Calculated properties

three-pulse thermal ALD process for CoSi with Co(CH2CHCH2)(CO)3 first, SiH4 second and H2 third on Co- and Si-co-terminated CoSi(100), doses: 10 Pa for 2 s then 100 Pa for 10 s then 100 Pa for 10 s, with 5 s purges by a mean-field microkinetic model on optB88-vdW//rev-vdW-DF2 (worse than guessing on published processes) (remark: this model missed its lab check; growth from the precursor alone may be false; the model has no sink for the precursor's carbon, so any that stays limits growth; unlimited, CVD-like growth from an endless supply of gas, off the film's composition, with solid C favoured; the amount may depend on the film's assumed reach) → net growth per cycle of cobalt at a deposition temperature of 300 °C 31 atoms/nm², net growth per cycle of silicon at a deposition temperature of 300 °C 62 atoms/nm²
thermal ALD of CoSi2 on Si-terminated CoSi2(111) from Co(EtCp)2, then SiCl4, then H2, doses: 10 Pa for 2 s then 100 Pa for 10 s then 100 Pa for 10 s, with 5 s purges by a mean-field microkinetic model on RPBE//rev-vdW-DF2 (worse than guessing on published processes) (remark: this model missed its lab check; growth from the precursor alone may be false; the model has no sink for the precursor's carbon, so any that stays limits growth; no growth of CoSi2; that may be false, as this functional puts deposition too far uphill) → net growth per cycle of cobalt at a deposition temperature of 400 °C 0.00 atoms/nm², net growth per cycle of silicon at a deposition temperature of 400 °C 0.00 atoms/nm²